{"formula": "SrMgC2O6", "sg": "R-3", "case": "+2% biaxial (0001) strain at constant perpendicular cell length", "xc": "r²SCAN", "nearest-neighbor distance averaged over all atoms [Å]": 1.502, "smallest first-neighbour distance of strontium [Å]": 2.604, "largest Sr–ligand distance in the first coordination shell [Å]": 2.604}
{"formula": "ordered Hf0.5Zr0.5SeTe", "sg": "Cm", "case": "+3% biaxial (100) strain at constant perpendicular cell length", "xc": "r2SCAN+D3(BJ)", "nearest-neighbor distance averaged over all atoms [Å]": 2.765, "smallest first-neighbour distance of zirconium [Å]": 2.709, "largest Zr–ligand distance in the first coordination shell [Å]": 2.934}